{"formula": "Ba3P4O13", "sg": "P-1", "xc": "r²SCAN", "strongest IR peak position [cm-1]": 1077, "integrated intensity of the strongest infrared absorption band [km/mol]": 1966, "total IR intensity [km/mol]": 13081, "maximum polar-mode LO frequency ω_LO [cm-1]": 1265}
{"formula": "La6MoO12", "sg": "R-3", "xc": "r²SCAN", "thermal expansion contribution to the band gap temperature coefficient at room temperature [meV/K]": 0.03, "lattice expansion contribution to the zero-point renormalization of the band gap [meV]": 7, "lattice-expansion term of the band-gap renormalisation at room temperature [meV]": 13}
{"formula": "Mg2InVN4", "sg": "Pmn2_1", "xc": "r²SCAN", "remark": "signs depend on the cell's orientation", "Pockels tensor component r51 (electronic part) [pm/V]": -1.00, "Pockels tensor component r23 (electronic part) [pm/V]": -1.21, "Pockels tensor component r13 (electronic part) [pm/V]": -0.95, "Pockels tensor component r33 (electronic part) [pm/V]": 1.44, "Pockels tensor component r42 (electronic part) [pm/V]": -1.02}
{"formula": "marcasite-type RuN2", "xc": "r²SCAN", "vibrational contribution to the free energy at 50 K [meV/atom]": 87, "vibrational contribution to the free energy at 100 K [meV/atom]": 86, "vibrational contribution to the free energy at 200 K [meV/atom]": 80, "vibrational contribution to the free energy at 298 K [meV/atom]": 69, "vibrational contribution to the free energy at 600 K [meV/atom]": 1, "vibrational contribution to the free energy at 1000 K [meV/atom]": -141}